DFT results

* α-cristobalite SiO2(101) with 4.9 single silanols per nm², band of the rock of CH3 bonded to N (the higher in wavenumber of 2 such; 3 modes per cell) at the reacting site after the step Hf-O-H* + Zr(NMe2)4 → Hf-O-Zr(NMe2)3* + HNMe2 (earlier: HfCl4 binds at O-H and loses Cl as HCl, then H2O replaces the grafted group's Cl with OH, releasing HCl (three times)), 1.6 nm² cell: r2SCAN+rVV10 (remark: such values missed their lab check in r2SCAN+rVV10; the product may have lower forms) lowest harmonic frequency in the band 1250 1/cm, ω_harm (highest mode of the band) 1276 1/cm
* Si(100)-(2×1), with one H on each dimer atom, band of the Si-H stretch of SiH bonded to three Si (4 modes per cell) at the reacting site after the step Si-H* + Ru(EtCp)(dmpd) → Si-Ru(EtCp)* + Hdmpd (dmpd = 2,4-dimethylpentadienyl), 1.2 nm² cell: r2SCAN+rVV10 (remark: the product may have lower forms) lowest harmonic frequency in the band 2128 1/cm, ω_harm (highest mode of the band) 2138 1/cm, harmonic wavenumber ν̃ probed by a surface-normal electric field 2138 1/cm, infrared absorption wavenumber (harmonic approx., in-plane field) 2129 1/cm